DFT results

* Be3Sr3LiB3O9F4 (R3m), point defect Cl_F (3-fold site), 1 in 8: MS2 (remark: doubtful: it includes the strain energy of another functional's geometry) substitution energy 4.25 eV
* AlCuTe2 (I-42d), point defect Ge_Al, 1 in 8: PET-OMAD-S (machine-learned potential) substitution energy 1.33 eV
* CdAg2SiS2Se2 (C2), point defect Mg_Ag, 1 in 8: optB88-vdW (remark: doubtful: it includes the strain energy of another functional's geometry) substitution energy -1.20 eV
* BaAg2SnSe3Te (P1), In substituting for Sn, 1 in 4: HSE06 (remark: doubtful: it includes the strain energy of another functional's geometry) substitution energy -0.01 eV
* BaRu4Sb12 (Im-3), Pt substituting for Ru, 1 in 8: PET-OMat-S (machine-learned potential) substitution energy -1.22 eV
* enargite-type Cu3SbS4, point defect Ge_Cu (site 2 of 2), 1 in 12: GGA-PBEsol substitution energy 0.25 eV
* ZrCs2O3 (Cmcm), point defect Ta_Zr, 1 in 6: r²SCAN+D3(BJ) substitution energy 2.64 eV
* Mo3N2 (R-3m), C substituting for N, 1 in 14: HSE06 substitution energy 0.69 eV
* ordered HfSnS2.5Se1.5 (Pm), point defect As_S (site 2 of 5), 1 in 10: LDA (remark: doubtful: it includes the strain energy of another functional's geometry) substitution energy 2.63 eV
* Mo2WGe3Si3 (Cm), point defect Mn_Mo (next to 6 Ge and 4 Si), 1 in 6: HSE06 (remark: doubtful) substitution energy 2.16 eV
* ZrGa2-type Al2Ti, point defect Ru_Ti, 1 in 12: SOGGA (remark: doubtful: it includes the strain energy of another functional's geometry) substitution energy 0.56 eV
* CoTa4P (P4/mcc), point defect Te_P, 1 in 4: BEEF-vdW substitution energy 3.70 eV
* Cs4Au2AsBi (Amm2), Sb substituting for Bi, 1 in 4: SevenNet-l3i5 (machine-learned potential) substitution energy -0.35 eV
* ordered Sc0.25In0.5Ga0.25N (R3m), point defect Mg_In (site 2 of 2), 1 in 8: HSE06 (remark: doubtful: it includes the strain energy of another functional's geometry) substitution energy -0.78 eV
* AgY4La (P4/mmm), point defect Cu_Ag, 1 in 4: r²SCAN substitution energy 0.28 eV
* Zn5MgSSe5 (Cm), point defect Li_Zn (site 1 of 5), 1 in 15: PET-OMat-S+D3(BJ) (machine-learned potential) substitution energy -0.44 eV
* In7AlAs5Sb3 (Pm), Te substituting for As (site 1 of 5), 1 in 10: HSE06 (remark: doubtful) substitution energy 0.55 eV
* 4H(a)-TaSe2, point defect Cl_Se (site 1 of 4), 1 in 24: optB88-vdW (remark: doubtful: it includes the strain energy of another functional's geometry) substitution energy -0.95 eV
* ScSi2 (C2/c), point defect W_Sc, 1 in 16: PET-MAD-S 1.6 (machine-learned potential) substitution energy 1.62 eV
* B4P2AsSb (Pmm2), point defect Ga_B (next to 2 P and 2 Sb), 1 in 16: GGA-PBEsol substitution energy 1.22 eV
* Au3Sb2 (R-3m), As substituting for Sb, 1 in 14: OFR2 (remark: doubtful: it includes the strain energy of another functional's geometry) substitution energy 0.39 eV
* Al5In2As7 (R3m), point defect Zn_In (site 1 of 2), 1 in 6: HSE06 (remark: doubtful: it includes the strain energy of another functional's geometry) substitution energy 0.64 eV
* Y4CS3 (I4/mmm), I substituting for S (site 1 of 2), 1 in 12: HSE06 (remark: doubtful: it includes the strain energy of another functional's geometry) substitution energy 3.73 eV
* SnS2 (C2/m), point defect Bi_S, 1 in 24: LDA (remark: doubtful: it includes the strain energy of another functional's geometry) substitution energy 1.47 eV
* cubic inverse perovskite Ca3GeO, point defect As_O, 1 in 7: SCAN (remark: doubtful: it includes the strain energy of another functional's geometry) substitution energy 7.23 eV
* AuIrSr2C (P4/mmm), point defect P_C, 1 in 6: SevenNet-0 (machine-learned potential) substitution energy -0.80 eV
* Fe11Si5 (Pm-3m), point defect Pt_Fe (next to 3 Fe and 5 Si), 1 in 22: PET-OMat-S (machine-learned potential) substitution energy 0.29 eV
* Cd2MgS3 (P3m1), point defect Ga_Cd (site 4 of 4), 1 in 12: AM05 (remark: doubtful: it includes the strain energy of another functional's geometry) substitution energy 0.83 eV
* Zn3LaMg2 (P6/mmm), point defect Cd_Mg, 1 in 12: GGA-PBEsol substitution energy -0.19 eV
* VTi2WC4 (R-3m), point defect Zr_W, 1 in 4: r²SCAN+rVV10 substitution energy -1.55 eV
* W2La2O9 (P-1), point defect Cd_La (site 2 of 2), 1 in 4: rev-vdW-DF2 (remark: doubtful: it includes the strain energy of another functional's geometry) substitution energy 9.14 eV
* anti-CdI2-type Ti2O, point defect Ag_Ti, 1 in 18: AM05 (remark: doubtful: it includes the strain energy of another functional's geometry) substitution energy 2.64 eV